Simulation summary

According to r2SCAN+rVV10, rearranged clean β-Si3N4(0001) following N → 3 Br substitution at 4.0 sites/nm² (1.50 nm² cell) (remark: a rebuilt layer, which a real surface needn't reach) has a valence band maximum of the slab's upper half relative to vacuum of -5.79 eV and a local LUMO energy in the slab's upper half (vacuum level as zero) of -3.32 eV.
According to HSE06//r2SCAN+rVV10, H-terminated Ge(110) (one H per top Ge) with 17.7 O per nm² adsorbed (1.36 nm² cell) (remark: a rebuilt layer, which a real surface needn't reach; r2SCAN+rVV10 missed its lab check on level shifts) has a valence band maximum of the slab's upper half relative to vacuum of -7.43 eV and a local LUMO energy in the slab's upper half (vacuum level as zero) of -5.04 eV.
At the HSE06//r2SCAN+rVV10 level, the clean C(100)-(2×1) surface of diamond, with symmetric dimers, after uptake of 15.8 Cl atoms/nm² (1.01 nm² cell) (remark: a rebuilt layer, which a real surface needn't reach; r2SCAN+rVV10 missed its lab check on level shifts; r2SCAN+rVV10's magnetism here may be an artefact) shows a valence band maximum of the slab's upper half relative to vacuum of -5.64 eV and a local LUMO energy in the slab's upper half (vacuum level as zero) of -4.48 eV.
According to r2SCAN+rVV10, initially bare Si(111)-(2×2) adatom–rest-atom surface after adsorption of 0.7 HCl per nm² (1.53 nm² cell) (remark: a rebuilt layer, which a real surface needn't reach; this method missed its lab check on level shifts) has a valence band maximum of the slab's upper half relative to vacuum of -4.77 eV and a local LUMO energy in the slab's upper half (vacuum level as zero) of -4.49 eV.